Computed values

formula  symmetry  system  functional  wavenumber of the lowest-lying optical phonon at the Brillouin zone centre (negative if imaginary) [cm^-1]
BaCo2N2Pd2Sr3  Fmmm, no. 69  (010) biaxial strain, ε∥ = +1%, ε⊥ = 0  PET-MAD-S 1.6 (machine-learned potential)  -44.31
SrIrGe2  R-3m  -  MACE-MPA-0 (machine-learned potential)  71.85
HfS6SnZr  Cm, no. 8  (001)-plane biaxial strain: +2%  rVV10  48.03
Ti2ZnAl3  R-3m  -  PET-OMat-S (machine-learned potential)  96.42